Computed values

Ti2ZnN MAX phase, ε = +2.4% along [1-100], all other strain components zero; MACE-MPA-0 (machine-learned potential) (remark: without LO-TO splitting); highest zone-center phonon: 481 cm⁻¹
BaMgAl3 in I-4m2, +1% uniaxial strain along [100]; GGA-PBEsol; volume: 24.6 Å³ per atom
MgHgZnCdTe4 in Cm, -3% biaxial strain in the (010) plane; r²SCAN; volume: 32.3 Å³ per atom
orthorhombic In2Ga3N2As3 in Imm2, no. 44; GGA-PBEsol; computed band gap: 0.00 eV
Cu4Sn in I4/m, -0.8% biaxial strain in the (001) plane; GGA-PBEsol; volume: 13.2 Å³ per atom
GeSi3 in P-4m2, -1.5% biaxial strain in the (001) plane; GGA-PBEsol; volume: 20.3 Å³ per atom
AlB2-type zirconium boride, -0.5% (10-10) biaxial strain; SCAN; density of states within about 0.2 eV of the Fermi level: 0.098 states/eV per atom; energy relative to the unstrained cell: 0.970 meV/atom; mean in-plane stress, positive in tension: -3.137 GPa
monoclinic Cs2PbBr4 in C2/m, no. 12, +1% (010) biaxial strain; r²SCAN; volume: 40.9 Å³ per atom